Simulation summary

Calculations on the recoil ejection of SiCl from the surface of Si(111), with one Cl on each top Si atom (kick 25° from the outward normal at a random open azimuth to the group SiCl as a whole, which has 3 Si-Si bonds to the surface and whose Si lies 2.06 Å below the highest atom, 1.15 nm² cell at 0 K, one trajectory after a recoil of 9.819 eV) with r2SCAN molecular dynamics yield a SiCl restoring force (t = 11.27 fs) of 3.17 eV/Å, a SiCl restoring force (t = 21.69 fs) of 4.06 eV/Å, a SiCl restoring force (t = 37.35 fs) of 2.41 eV/Å, a SiCl restoring force (t = 54.16 fs) of 1.13 eV/Å, a SiCl restoring force (t = 71.31 fs) of 0.68 eV/Å and a SiCl restoring force (t = 92.53 fs) of 0.94 eV/Å.